crystal	symmetry	case	theory	remark	result
reaction Ti(N(CH3)2)* + H* → Ti* + HN(CH3)2* on Al-terminated γ-TiAl(110)	-	-	rev-vdW-DF2	this method puts whole depositions too far uphill	reaction energy (each species adsorbed separately) 0.98 eV
aluminum-containing Σ = 7 (321)[1̄11] symmetrical tilt boundary in body-centred cubic Mo	-	segregant areal density 1.08 nm^-2	DFT (r2SCAN)	this method missed its lab check	segregation energy from its most stable site in bulk Mo (negative if bound) (most stable site) -0.41 eV
amorphous In-Ga oxide (In:Ga = 1:2)	-	Ga atom (with a share of the trapped electrons; neighbours O at 1.89, 1.92 and 1.94 Å; nearest metal Ga at 2.72 Å; 1.59 Å from the defect) at an O vacancy (charge 0; the missing O was bonded to 1 In and 2 Ga; nearest metals Ga at 1.6 Å, Ga at 1.7 Å, In at 2.2 Å, In at 3.3 Å and Ga at 3.5 Å)	DFT (r2SCAN)	not checked against measurements; a learned potential made the glass; with the core hole its sign may differ	initial-state Ga 1s binding-energy shift (relative to its element's mean in the defect-free film) -0.13 eV; initial-state Ga 1s binding-energy shift (relative to the same atom without the defect) 0.01 eV
the reaction SiClN(CH3)2* → SiN(CH3)2* + Cl* on Si-terminated C49-TiSi2(021) (axes a < c < b)	-	-	harmonic transition-state theory on RPBE//rev-vdW-DF2	-	log10 of the forward rate constant in s⁻¹ (200 °C) 7.9; log10 of the forward rate constant in s⁻¹ (300 °C) 9.0; log10 of the forward rate constant in s⁻¹ (400 °C) 9.7; log10 of the backward rate constant in s⁻¹ (300 °C, per site at unit coverages) 2.5
a-In–Ga–Zn–O with cation ratio In:Ga:Zn = 1:1:2	-	O atom (neighbours Zn at 1.97 Å (which has 4 O), Zn at 2.01 Å (3 O), Zn at 2.03 Å (4 O), In at 2.17 Å (6 O); 3.1 Å from the defect) at an O vacancy (charge 0; the missing O was bonded to 1 Ga and 2 Zn; nearest metals Ga at 1.5 Å, Zn at 1.6 Å, Zn at 2.0 Å, Zn at 3.5 Å and Zn at 3.6 Å)	HSE06 on r2SCAN geometries	such values missed their lab check; a learned potential made the glass	quadrupole coupling C_Q of ¹⁷O 1.64 MHz; field-gradient asymmetry η 0.88
Σ19 (331)[11̄0] STGB in fcc Ag	-	-	DFT-PBEsol	not checked against measurements	work of separation 1.74 J/m²
IrAl	Pm3̄m	bound O–vacancy pair, with the vacancy on the Al site,, 4 Al and 1 Ir around O, one Ir hop giving V_Ir + Ir_Al, vacancy E_f included, relative to O in O₂(g) and removed Al in its elemental phase	DFT (r2SCAN)	not checked against measurements; the real crystal is probably full of vacancies, unlike this ideal one	solution energy (without zero-point energy) 1.96 eV; solution energy (with zero-point energy) 1.98 eV
β-Si3N4(0001) with 6.0 NH2 and 6.0 NH per nm²	-	N atom (in Cl2H2NZr; bonded to 2 H and Zr) of the adsorbed product of the step N-ZrCl3* + NH3 → N-ZrCl2(NH2)* + HCl (earlier: ZrCl4 binds at N-H and loses Cl as HCl), coverage 0.67 per nm²	r2SCAN+rVV10	the product may have lower forms	bond length N-H 1.01 Å; bond length N-Zr 2.07 Å; height above the adsorbate-free surface's top heavy atom 1.9 Å